Calculated properties

La2CoGa7 (P-4m2); DFT-PBE; heat of formation: -0.47 eV/atom
CuZn3O4 (P3m1); DFT-PBEsol; heat of formation: -1.21 eV/atom
Y₂InGaO₆ (P6̄m2, #187); DFT (LDA); heat of formation: -2.94 eV/atom
ZrSi (Cmcm); DFT-r2SCAN (remark: doubtful: it includes the strain energy of another functional's geometry); heat of formation: -0.55 eV/atom [observed: ZrSi (phase not stated): formation enthalpy = -155 kJ/mol (298 K)]
Li₂Ag (R3m, #160); SCAN (remark: doubtful: it includes the strain energy of another functional's geometry); heat of formation: -0.09 eV/atom
AgBeN (P2₁/c, #14); PET-MAD-S 1.6 (machine-learned potential); heat of formation: -0.25 eV/atom
NaLi₇O₄ (P4̄3m, #215); PBE+D3(BJ); heat of formation: -1.82 eV/atom
CoNiF₄ (Cmmm, #65); LAK (remark: doubtful: it includes the strain energy of another functional's geometry); heat of formation: -2.57 eV/atom
Ta₃WC₄ (Pm3̄m, #221); DFT-PBEsol; heat of formation: -0.47 eV/atom
CdMnSeTe (R3m, #160), ferromagnetic; DFT-PBEsol; heat of formation: -0.24 eV/atom
La4N2O3 (Pnnm); SevenNet-l3i5 (machine-learned potential); heat of formation: -2.44 eV/atom
Ru₄HfZrSi₄ (P4/mmm, #123); PET-OMat-S (machine-learned potential); heat of formation: -0.74 eV/atom
VCo₂NiSi₂ (P2₁/m, #11); DFT-PBE (remark: doubtful: it includes the strain energy of another functional's geometry); heat of formation: -0.48 eV/atom
GeSi₃C₆ (R3m, #160); DFT-r2SCAN (remark: doubtful: it includes the strain energy of another functional's geometry); heat of formation: 0.73 eV/atom
Ir₂PtNiSi₄ (Pm, #6); DFT-PBE (remark: doubtful: it includes the strain energy of another functional's geometry); heat of formation: -0.64 eV/atom
MnCo₂Pd (P4mm, #99); DFT-PBE; heat of formation: 0.01 eV/atom